gas-phase reaction SnH3(NHtBu) → SnH3(NH2) + Me2C=CH2 by transition-state theory on PBE0-D3(BJ) (remark: not checked against measurements) -> lg(k∞/s⁻¹) at T = 200 °C -15.5, lg(k∞/s⁻¹) at T = 300 °C -10.4, lg(k∞/s⁻¹) at T = 400 °C -6.9
an O vacancy near the interface of amorphous HfO2 on amorphous InGa3Zn2O8, 5.5 Å into the amorphous HfO2 from interface 2, at a site bonded to 4 Hf by r²SCAN (remark: one site in one model; a nearby site is lower; a lower state of another sort isn't counted; a lower structure may be missing; the same calculation in HSE06 missed its lab check) -> effective U for charge state +1 0.57 eV
non-crystalline SiO2 with 4.1 surface OH groups per square nanometer, reaction [C2H3O2]* + AlMe2(OiPr) → Me* + [C2H3O2]AlMe(OiPr) (AlMe2(OiPr) = isopropoxodimethylaluminium) at a full inhibitor layer of acetic acid (bound by AcOH + OH* → C2H3O2* + H2O; 3.4 per nm²), 1.45 nm² slab cell, gas phase at 10 Pa by transition-state theory on HSE06-D3(BJ)//r2SCAN+rVV10 (remark: not checked against measurements; an unconfirmed saddle; one patch of a glass that a learned potential made; the slab has a lower form; with estimated vibrations) -> common logarithm of the net per-site reaction rate in s⁻¹ at 150 °C, competition from other reactions ignored -8.4, common logarithm of the net per-site reaction rate in s⁻¹ at 250 °C, competition from other reactions ignored -7.2, common logarithm of the net per-site reaction rate in s⁻¹ at 350 °C, competition from other reactions ignored -6.6
amorphous InGaZnO4 of low density (4.75 g/cm³), In atom (bonded to 5 O; 2.95 Å from the defect) at interstitial H (charge +1; as a hydroxyl; nearest metals Ga at 2.4 Å, In at 2.7 Å, Zn at 2.9 Å, In at 2.9 Å and Zn at 3.2 Å) by r²SCAN (remark: such values missed their lab check, which had only other elements; a learned potential made the glass) -> ¹¹⁵In quadrupolar coupling constant C_Q 192 MHz, quadrupolar asymmetry parameter η_Q 0.55